formula; system; method; remark; ¹⁷O NMR quadrupolar coupling parameter C_Q [MHz]
amorphous phase of InGaZnO4 (270 K/ps quench); "O atom (bonded to 2 In and 2 Zn; 2.85 Å from the defect) at interstitial H (charge +1; as a hydroxyl; nearest metals Zn at 2.3 Å, In at 2.6 Å, Ga at 2.6 Å, Zn at 2.7 Å and In at 3.0 Å)"; HSE06 on r2SCAN geometries; "such values missed their lab check; a learned potential made the glass"; 2.48